Within HSE06 on r2SCAN geometries, the screw-oriented perfect dislocation in cubic zinc selenide (ZnSe) [F4̄3m, cubic] (b = 1/2⟨110⟩, line direction ⟨110⟩, lowest-energy core found, periodic dislocation dipole, core separation 20 Å) (remark: not checked against measurements) is found to have an E_core + Eel per unit length of dislocation of 0.536 eV/Å. Within dielectric-dependent r2SCAN hybrid on r2SCAN geometries, the basal 30° Shockley partial in AlN [P63mc] (Burgers vector 1/3⟨1-100⟩, line along ⟨11-20⟩, glide plane (0001), core structure: Al core: glide set, with its core atoms paired along the line; N core: glide set, unreconstructed, dipole array with cores 14 Å apart) (remark: not checked against measurements; the cell has little or no gap, so it may not be converged) is found to have an average line energy of the Al- and N-terminated dislocation cores, sum of core, elastic strain and fault terms of 1.075 eV/Å. Within dielectric-dependent r2SCAN hybrid on r2SCAN geometries, the Shockley partial of 30° character in cubic SiC [F4̄3m, cubic] (Burgers vector 1/6⟨112⟩, line along ⟨110⟩, glide plane (111), core structure: shuffle set, without the glide set's core column, dipole array with cores 14 Å apart) (remark: not checked against measurements; the cell has little or no gap, so it may not be converged) is found to have an average line energy of the C- and Si-terminated dislocation cores, sum of core, elastic strain and fault terms of 1.883 eV/Å.